First-principles data

Formula  Space group  Method  Result  measured
Al6 As4 O15  C2/c  DFT (r2SCAN)  average volume per atom 13 Å^3/atom  -
Fe1 O3 Si1  C2/c  r²SCAN+U  B<sub>0</sub> 84 GPa  bulk modulus = 113 GPa (clinoferrosilite, C2/c, single crystal, isothermal, third-order Birch-Murnaghan fit, high-pressure phase extrapolated to zero pressure, high-pressure single-crystal XRD)
Cd1 Li6 Mg2 Si3 Te12  I-4  DFT (r2SCAN)  net magnetic moment μ 0.0 Bohr magnetons per atom  -
C3 Cl8 Hf4 V3  P-3m1  DFT (r2SCAN)  ΔE<sub>f</sub> -1.5 eV atom⁻¹  -